Calculations on SrPt3Ga6 (space group P21/m) with r2SCAN yield a N(EF) of 0.40 per eV per atom.